r2SCAN run on Rb₂KInH₆ (rubidium potassium indium hydride) (space group No. 225) finished: average volume per atom = 18.1 A^3/atom
r2SCAN run on MgMnB₄ (magnesium manganese boride) (space group No. 65) finished: 3d-projected electron count per Mn site in the occupied bands = 5.7, barycentre of the filled part of the Mn 3d band referenced to the Fermi energy = -3.22 eV, 2p-projected electron count per B site in the occupied bands = 2.8, barycentre of the filled part of the B 2p band referenced to the Fermi energy = -5.09 eV
r2SCAN run on Mg₃MnH₇ (magnesium manganese hydride) (space group No. 194) finished: electron band mass = 1.30 m₀
r2SCAN run on BaZn₆Si₂ (barium zinc silicide) (space group No. 123) finished: distance between the nearest zinc and silicon atoms = 2.49 angstrom, Zn–Zn nearest-neighbor distance = 2.70 angstrom, distance between the nearest barium and silicon atoms = 3.34 angstrom